Simulation summary

## Ta3Ru4Al (#65)
GGA-PBEsol results
D(E) averaged from about 0.2 eV below to about 0.2 eV above EF: 0.773 states/eV per atom

## VNbWC3 (#107), +1% axial strain in the [100] direction
HSE results
D(E) averaged from about 0.2 eV below to about 0.2 eV above EF: 0.353 states/eV per atom
energy difference ΔE with respect to the unstrained lattice: 1.739 meV/atom
σ (uniaxial, tension positive): 5.343 GPa

## La2InCu (#225)
BEEF-vdW results
D(E) averaged from about 0.2 eV below to about 0.2 eV above EF: 1.119 states/eV per atom
average electron speed at the Fermi level: 2.382 10⁵ m/s
isotropic shear modulus μ (Hill approximation): 14.47 GPa
VRH-averaged elastic modulus E: 39.40 GPa
elastic constant C11: 61.42 GPa
elastic constant C12: 40.19 GPa

## TiTaRe2 (#47)
r2SCAN+SOC results
D(E) averaged from about 0.2 eV below to about 0.2 eV above EF: 0.471 states/eV per atom
average electron speed at the Fermi level: 5.812 10⁵ m/s

## KBiNb2O6 (#99)
HSE results
D(E) averaged from about 0.2 eV below to about 0.2 eV above EF: 0.310 states/eV per atom

## Y2NS (P63/mmc)
r²SCAN results
D(E) averaged from about 0.2 eV below to about 0.2 eV above EF: 0.350 states/eV per atom

## Y3O (P6322)
r2SCAN+rVV10 results
D(E) averaged from about 0.2 eV below to about 0.2 eV above EF: 1.196 states/eV per atom

## Ta2WVP4 (P-6m2)
HSE results
D(E) averaged from about 0.2 eV below to about 0.2 eV above EF: 0.290 states/eV per atom

## hexagonal Mn3Ge (#194), -1.5% axial strain in the [0001] direction
LDA (VWN) results
D(E) averaged from about 0.2 eV below to about 0.2 eV above EF: 1.542 states/eV per atom
spin polarization near the Fermi level: -20.96 %
largest atomic spin magnetic moment: 2.092 μB
observed: unstrained Mn3Ge (hexagonal, P63/mmc): ordered moment = 2 μB (for Mn, neutron diffraction)

## IrCuAl2 (#67)
DFT-LDA results
D(E) averaged from about 0.2 eV below to about 0.2 eV above EF: 0.082 states/eV per atom

## ZrAgGa2 (#123)
vdW-DF3-opt1 results
D(E) averaged from about 0.2 eV below to about 0.2 eV above EF: 0.362 states/eV per atom
average electron speed at the Fermi level: 6.228 10⁵ m/s

## D022 VAl3 (I4/mmm), +1.6% uniaxial strain along [100]
HSE results
D(E) averaged from about 0.2 eV below to about 0.2 eV above EF: 0.148 states/eV per atom
energy difference ΔE with respect to the unstrained lattice: 2.315 meV/atom
σ (uniaxial, tension positive): 3.214 GPa

## RbTaF3 (#221), biaxial ε∥ = -1.5%, (001) plane
GGA-PBEsol results
D(E) averaged from about 0.2 eV below to about 0.2 eV above EF: 1.035 states/eV per atom
⟨σ∥⟩ (tension positive): -2.088 GPa

## AgCu2I4 (#111), biaxial ε∥ = -1.2%, (001) plane
r²SCAN results
remark: doubtful: the average over energy may be far from the value at the Fermi level itself, and can even change the other way
D(E) averaged from about 0.2 eV below to about 0.2 eV above EF: 0.766 states/eV per atom

## BaAg4As2 (#166)
r²SCAN results
D(E) averaged from about 0.2 eV below to about 0.2 eV above EF: 0.085 states/eV per atom

## ErCu4Zn (F-43m), on the lattice of ScCu4Zn
GGA-PBEsol results
D(E) averaged from about 0.2 eV below to about 0.2 eV above EF: 1.194 states/eV per atom
spin polarization near the Fermi level: -60.21 %
largest atomic spin magnetic moment: 2.597 μB

## Ti2PtPd (Cmmm)
r2SCAN+rVV10 results
D(E) averaged from about 0.2 eV below to about 0.2 eV above EF: 1.056 states/eV per atom
average electron speed at the Fermi level: 3.772 10⁵ m/s

## AgZn2Ga (#160), +1.12% [1-100]/[11-20] shear strain
HISS results
D(E) averaged from about 0.2 eV below to about 0.2 eV above EF: 0.250 states/eV per atom
average electron speed at the Fermi level: 10.78 10⁵ m/s
energy difference ΔE with respect to the unstrained lattice: 0.175 meV/atom
shear stress τ: 0.286 GPa

## LuZrF6 (#225)
DFT-LDA results
D(E) averaged from about 0.2 eV below to about 0.2 eV above EF: 0.787 states/eV per atom

## Ti4Zn (#139), biaxial ε∥ = +1.2%, (100) plane
optB86b-vdW results
D(E) averaged from about 0.2 eV below to about 0.2 eV above EF: 1.326 states/eV per atom

## WTaPd4 (#123)
HSE results
D(E) averaged from about 0.2 eV below to about 0.2 eV above EF: 0.620 states/eV per atom

## MnCo7 (Fm-3m)
DFT-LDA results
D(E) averaged from about 0.2 eV below to about 0.2 eV above EF: 1.770 states/eV per atom
spin polarization near the Fermi level: 13.39 %
largest atomic spin magnetic moment: 1.329 μB

## Ti4NiAg (P4/mmm), on the lattice of Ti4NiCu
HSE results
D(E) averaged from about 0.2 eV below to about 0.2 eV above EF: 0.447 states/eV per atom

## PdInSn (P63mc)
r2SCAN+rVV10 results
D(E) averaged from about 0.2 eV below to about 0.2 eV above EF: 0.347 states/eV per atom

## InBiO2 (#194), biaxial ε∥ = -3.6%, (11-20) plane
GGA-PBEsol results
D(E) averaged from about 0.2 eV below to about 0.2 eV above EF: 0.149 states/eV per atom
⟨σ∥⟩ (tension positive): -8.685 GPa

## Zr3C (Immm)
HISS results
D(E) averaged from about 0.2 eV below to about 0.2 eV above EF: 0.619 states/eV per atom
average electron speed at the Fermi level: 3.865 10⁵ m/s

## Sc2HfTe4 (#65), biaxial ε∥ = -1%, (001) plane
BEEF-vdW results
D(E) averaged from about 0.2 eV below to about 0.2 eV above EF: 0.634 states/eV per atom
energy difference ΔE with respect to the unstrained lattice: 1.831 meV/atom
⟨σ∥⟩ (tension positive): -1.019 GPa

## CaAu2 (Imma)
DFT-LDA results
D(E) averaged from about 0.2 eV below to about 0.2 eV above EF: 0.317 states/eV per atom

## Ru3Al5 (#38), fixed Ag3Al5 cell
r2SCAN+SOC results
D(E) averaged from about 0.2 eV below to about 0.2 eV above EF: 0.704 states/eV per atom

## Nb3MoRu2 (#65), +1.5% biaxial strain in (001), no Poisson relaxation
GGA-PBEsol results
D(E) averaged from about 0.2 eV below to about 0.2 eV above EF: 0.793 states/eV per atom
energy difference ΔE with respect to the unstrained lattice: 12.10 meV/atom
⟨σ∥⟩ (tension positive): 7.907 GPa

## NbWSiC3 (#156)
HISS+SOC results
D(E) averaged from about 0.2 eV below to about 0.2 eV above EF: 0.261 states/eV per atom

## BaRh2Zn (#166)
GGA-PBEsol results
D(E) averaged from about 0.2 eV below to about 0.2 eV above EF: 0.665 states/eV per atom
average electron speed at the Fermi level: 2.178 10⁵ m/s
isotropic shear modulus μ (Hill approximation): 30.19 GPa
VRH-averaged elastic modulus E: 80.49 GPa
elastic constant C11: 199.8 GPa
elastic constant C12: 84.97 GPa